We ran HSE06 hybrid DFT on orthorhombic CdVO3Cl in Pnma and found that its computed band gap is 4.04 eV.
We ran GW (G₀W₀@r²SCAN) on trigonal LuCdCCl in P-3m1 (start: r²SCAN) and found that its computed band gap is 2.25 eV.
When orthorhombic K2ZnH4 in Pnma is calculated with HSE06 hybrid DFT, the computed band gap is 5.26 eV.
When rhombohedral SrSn2P2 in R-3m is calculated with HSE06 hybrid DFT, the computed band gap is 0.12 eV.
When rhombohedral LiSn2As2 in R-3m is calculated with r²SCAN+rVV10, the computed band gap is 0.00 eV.
We ran GGA-PBEsol on tetragonal Ba5Nb2Pd4 in P4/mmm and found that its computed band gap is 0.00 eV.
When YCd2InS4 in R-3m is calculated with HSE06 hybrid DFT, the computed band gap is 1.74 eV.
We ran r2SCAN meta-GGA on tetragonal Nb4VTe4 in I4/m and found that its computed band gap is 0.00 eV.
When tetragonal Li2Cd3SiAs4 in I-42m (start: r²SCAN) is calculated with GW (G₀W₀@r²SCAN), the computed band gap is 1.12 eV.
We ran HSE06 hybrid DFT on BiTaNF5 in P21/m and found that its computed band gap is 4.05 eV.
We ran HSE06 hybrid DFT on Rb2NaAlBi2 in Ibam and found that its computed band gap is 1.03 eV.
We ran GGA-PBEsol on orthorhombic SrCa2Cd in Cmcm and found that its computed band gap is 0.00 eV.
When orthorhombic Sr2CaICl5 in Pca2_1 is calculated with HSE06 hybrid DFT, the computed band gap is 5.15 eV.
When monoclinic CaCd2TeO6 in P2_1/c is calculated with G0W0 with spin-orbit coupling, the computed band gap is 3.86 eV.
When MnP-type MoAs in Pnma is calculated with GGA-PBE, the computed band gap is 0.00 eV.
We ran r²SCAN+rVV10 on triclinic K2MgMo2O8·2H2O in P-1 and found that its computed band gap is 4.82 eV.